r²SCAN run on Pb3InY2 (Cmmm) finished: average Bader volume of Y = 18.2 Å³, average Bader volume of In = 27.7 Å³, average Bader volume of Pb = 33.7 Å³
r²SCAN run on CsGd(SeO4)2 (P-3) finished: average Bader volume of Cs = 37.6 Å³, average Bader volume of Gd = 15.0 Å³, average Bader volume of Se = 8.5 Å³, average Bader volume of O = 18.8 Å³
r²SCAN run on Cu2SrSeS (Cmcm) finished: average Bader volume of Sr = 17.7 Å³, average Bader volume of Cu = 14.0 Å³, average Bader volume of Se = 25.5 Å³, average Bader volume of S = 25.8 Å³
r2SCAN+rVV10 run on ZnGdCsPo3 (Cmcm) finished: average Bader volume of Cs = 39.6 Å³, average Bader volume of Gd = 19.4 Å³, average Bader volume of Zn = 18.2 Å³, average Bader volume of Po = 50.4 Å³